cubic Au<sub>3</sub>Bi (space group Fm-3m) by PBEsol+SOC (remark: doubtful) => density of states within about 0.2 eV of the Fermi energy 0.510 states/eV per atom
orthorhombic TiSi (space group Cmmm) by DFT-r2SCAN => lowest zone-centre optic mode frequency (negative when imaginary) 139.4 cm⁻¹
tetragonal Pb<sub>2</sub>SnS<sub>2</sub>Se (space group I4mm) by MACE-MPA-0 (machine-learned potential) => heat of formation -0.50 eV atom⁻¹
H2TaNbO6 (space group R3) by DFT-PBE => cell volume per atom 9.2 Å³ per atom